Computed values

Within LDA, a substitutional nitrogen impurity at the oxygen site in Au5Rb7O2 [#71] (substituted fraction x = 1/4) is found to have a total magnetic moment per cell of 1 μ_B and a largest atomic spin magnetic moment of 0.635 μ_B.
Within r2SCAN+D3(BJ), a substitutional sulfur impurity at the tellurium site (site 3 of 3) in Zr2HfSe3Te3 [#156] (substituted fraction x = 1/12) is found to have a DOS near EF (about ±0.4 eV) of 0.189 states/eV per atom.